First-principles data

1. Rb3LaTb2Se6 [C2/m]: r²SCAN+rVV10 effective mass of electrons 0.57 mₑ
2. Ni6Sn2Si [P-62m]: r2SCAN occupation n_3d per Ni atom 9.0, nickel 3d band centre (filled states only, Fermi level at zero) -1.90 eV, occupation n_5s per Sn atom 1.4, tin 5s band centre (filled states only, Fermi level at zero) -8.35 eV, occupation n_5p per Sn atom 3.0, tin 5p band centre (filled states only, Fermi level at zero) -3.92 eV
3. Li4Ho3TmS8 [R-3m]: r2SCAN E(VB) − E(VB−1) 0.04 eV
4. K3CmSi2O7 [P63/mmc]: r2SCAN magnitude of the Cm spin magnetic moment with spin-orbit coupling 6.22 μ_B, total m_s (with SOC) 6.83 μB per formula unit
5. Fe2NiAl [P4/mmm]: r2SCAN average atomic basin volume of iron from Bader analysis 12.8 Å³, average atomic basin volume of nickel from Bader analysis 15.1 Å³, average atomic basin volume of aluminum from Bader analysis 6.7 Å³
6. Bi3O4Cl [P4/mmm]: r²SCAN shifted to the HSE06 gap n_⊥c (λ = 589 nm) 2.48, refractive index along the c axis at 589 nm 2.36
7. YCrO3 [C2/c]: r²SCAN+U electron effective mass along [10−1] 0.66 mₑ, electron m* (∥ b) 1.9 mₑ, electron effective mass along [101] 1.9 mₑ
8. Tc3P [I-42m]: r2SCAN Im ε_inter at ħω = 0.5 eV 113, Im ε_inter at ħω = 0.75 eV 87, Im ε_inter at ħω = 1 eV 67, Im ε_inter at ħω = 1.25 eV 54, Im ε_inter at ħω = 1.5 eV 48, Im ε_inter at ħω = 2 eV 39
9. DyUSe4 [C2/m]: r²SCAN+rVV10 effective mass of electrons 7.40 mₑ
10. RuO2F [Pnna]: r2SCAN formation energy relative to the convex hull 67 meV per atom, cohesive energy (E_coh) 4.46 eV/atom, mass per unit volume 4.74 g/cm³
11. Rb2NiWS4 [Fddd]: r²SCAN+rVV10 shifted to the HSE06 gap theoretical blueshift of the absorption onset from the bandgap 0.51 eV, photon energy at which the direct absorption coefficient reaches 10 μm⁻¹ 2.23 eV, direct-transition absorption coefficient α(589 nm) 1.4 per μm, ideal solar cell efficiency for a 0.5 μm thick absorber with direct absorption only 15.0 %
12. CsNa2P [Pmmn]: HSE06 theoretical E_g^dir 1.07 eV, theoretical electronic band gap E_g with SOC included 0.98 eV
13. HfBe5 [P6/mmm]: r2SCAN ε′(633 nm) 4.1, Im(ε) at 633 nm 19
14. RbSrTaS4 [P21/m]: r²SCAN+rVV10 formation energy relative to the convex hull 0.0 meV per atom, cohesive energy (E_coh) 5.02 eV/atom, mass per unit volume 3.90 g/cm³, E_form (SOC) -1.675 eV/atom
15. VNiPd [Pmmm]: r2SCAN nearest-neighbour spacing d(Ni–Ni) 2.45 angstrom, distance between the nearest vanadium and nickel atoms 2.55 angstrom, distance between the nearest vanadium and palladium atoms 2.61 angstrom
16. MgTi3S6 [P-3m1]: r²SCAN+rVV10 Im ε_inter at ħω = 0.5 eV 14, Im ε_inter at ħω = 0.75 eV 10, Im ε_inter at ħω = 1 eV 6.5, Im ε_inter at ħω = 1.25 eV 4.4, Im ε_inter at ħω = 1.5 eV 3.7, Im ε_inter at ħω = 2 eV 5.8
17. PdGeTeO6 [P-31c]: r²SCAN shifted to the HSE06 gap static refractive index n(0) 2.11, electronic dielectric constant 4.47, refractive index at 589 nm 2.21, birefringence in the long-wavelength limit 0.014, birefringence at 589 nm 0.044, Abbe number 13
18. Cs3CuHf2Te10 [P-1]: r²SCAN+rVV10 formation energy relative to the convex hull 0.0 meV per atom, cohesive energy (E_coh) 3.65 eV/atom, mass per unit volume 5.81 g/cm³, E_form (SOC) -0.845 eV/atom
19. CrNbVO6 [P42nm]: r²SCAN+U in-plane electron effective mass m*_ab 1.8 mₑ, electron mass parallel to the c-axis 1.3 mₑ
20. Cr2VO6 [P42/mnm]: r²SCAN+U magnetic moment at the Cr site 2.09 μ_B, magnetic moment at the V site 0.41 μ_B
21. MnCo [Pmm2]: r2SCAN magnetization 1.57 T, DOS spin polarization at E_F -34 %
22. NbPdS2 [P63/mmc]: r2SCAN Im ε_inter at ħω = 0.5 eV 30, Im ε_inter at ħω = 0.75 eV 17, Im ε_inter at ħω = 1 eV 8.6, Im ε_inter at ħω = 1.25 eV 9.1, Im ε_inter at ħω = 1.5 eV 13, Im ε_inter at ħω = 2 eV 8.6
23. KBBr4 [Pmn21]: r²SCAN+rVV10 shifted to the HSE06 gap a-axis refractive index at 589 nm 1.76, b-axis refractive index at 589 nm 1.77, refractive index along the c axis at 589 nm 1.78
24. NaCl-type DyS: r2SCAN ε′(633 nm) -8.5, Im(ε) at 633 nm 1.7